- Sr4PbTe5 (space group I4/m): DSH computed band gap 2.6 eV